{"formula": "bare TiN(100) versus amorphous SiO2 with 4.1 OH per nm²", "case": "initial uptake of RuO4 after the inhibitor pyridine (100 Pa; a layer with a one-molecule gap in each cell wherever it stays), precursor at 10 Pa", "xc": "transition-state theory on optB88-vdW//r2SCAN+rVV10 (no better than guessing on published processes)", "remark": "r2SCAN+rVV10 missed its lab check on sticking probabilities; first steps on ideal surfaces, not a film's selectivity; one patch of a glass that a learned potential made; the limits are for a further step that takes 1 s or no time; the slab has a lower form; this approach missed its lab check on selectivity; uptake on TiN(100) may be too high", "lower limit of lg(r_TiN(100)/r_SiO2) at 150 °C": 10.1, "lower limit of lg(r_TiN(100)/r_SiO2) at 250 °C": 9.0, "lower limit of lg(r_TiN(100)/r_SiO2) at 350 °C": 8.2, "upper limit of log10 of the uptake rate on TiN(100) over that on SiO2 at 150 °C": 22.2, "upper limit of log10 of the uptake rate on TiN(100) over that on SiO2 at 250 °C": 21.1, "upper limit of log10 of the uptake rate on TiN(100) over that on SiO2 at 350 °C": 20.3}
{"formula": "OH-containing amorphous SiO2 (OH/Si molar ratio 1/6, cell composition Si36O75H6)", "case": "one H2 molecule, one supercell's bottleneck, ring window of 9 Si + 9 O atoms, centered 1.75 Å from the nearest atom of the guest-free host, minimum contact distance d(H–H) = 2.06 Å", "xc": "PBE0-D3(BJ) on r2SCAN+rVV10 geometries", "remark": "not checked against measurements; the glass is a bond-switching model", "overall permeation barrier along the optimal minimum-energy path (MEP) through the glass, referenced to the isolated gas species [eV]": 0.29, "E_a for diffusion (highest transition state on the easiest route through the glass vs. the most stable site) [eV]": 0.45}